We ran r2SCAN meta-GGA on Gd2BiAuO6 [P-1] and found that its electrons per atom (filled shells, Gd 5d) is 1.2, its band centre from the valence band top (filled shells, Gd 5d) is -3.60 eV, its electrons per atom (filled shells, Gd 4f) is 7.1, its band centre from the valence band top (filled shells, Gd 4f) is -3.41 eV, its electrons per atom (filled shells, Bi 6s) is 1.8 and its band centre from the valence band top (filled shells, Bi 6s) is -8.35 eV.

We ran r2SCAN meta-GGA on orthorhombic HfZn [Cmcm] and found that its absorption of a small sphere in water (400 to 700 nm) is 21 μm²/μm³ and its absorption of a small sphere in water (700 to 1350 nm) is 7.2 μm²/μm³.

We ran r2SCAN meta-GGA on trigonal ZrRh3Ga2 [P-3m1] and found that its volume is 15 Å³/atom.

When orthorhombic Mg9Ni4In11 [Cmmm] is calculated with r2SCAN meta-GGA, the states at the Fermi level is 0.37 per eV per atom.

We ran r2SCAN meta-GGA on orthorhombic Cu3Zn2 [Fdd2] and found that its mean Bader basin volume (Cu) is 12.4 Å³ and its mean Bader basin volume (Zn) is 12.1 Å³.

When trigonal AlTiTaO6 [P-31c] is calculated with r2SCAN meta-GGA, the electrons per atom (filled shells, Al 3p) is 0.6, the band centre from the valence band top (filled shells, Al 3p) is -4.29 eV, the electrons per atom (filled shells, Ti 3d) is 1.9, the band centre from the valence band top (filled shells, Ti 3d) is -3.53 eV, the electrons per atom (filled shells, Ta 5d) is 2.2 and the band centre from the valence band top (filled shells, Ta 5d) is -4.02 eV.

We ran r2SCAN+rVV10 on orthorhombic ZrSnSe4 [Pmn21] and found that its wavelength (dip in reflectance) is 500 nm and its reflectance (dip in reflectance) is 28 %.

We ran r2SCAN+rVV10 on trigonal Tl2Se [P-3m1] and found that its field gradient Vzz (Tl) is -2.80 ×10²¹ V/m², its field gradient's asymmetry (Tl) is 0.00, its field gradient Vzz (Se) is -7.83 ×10²¹ V/m² and its field gradient's asymmetry (Se) is 0.00.

When SrNi2Rh3 [P6/mmm] is calculated with r2SCAN meta-GGA, the resistivity times mean free path along worst axis is 10.0 ×10⁻¹⁶ Ω m².

We ran r2SCAN+rVV10 on orthorhombic BaSc2Se4 [Pnma] and found that its calculated least direct gap is 1.26 eV.

When trigonal Sr3MgOs2O9 [P-3m1] is calculated with r2SCAN shifted to the HSE06 gap, the calculated onset above band gap is 0.21 eV, the onset of direct absorption at 10 per μm is 2.82 eV, the direct absorption at 589 nm is 0.00 per μm and the efficiency of an ideal solar cell 0.5 μm thick by direct absorption is 9.2 %.

When tetragonal Ti2MnCoRh2Ga2 [P-4m2] is calculated with r2SCAN meta-GGA, the resistivity times mean free path along worst axis is 26.7 ×10⁻¹⁶ Ω m² and the spin polarisation of current is 46 %.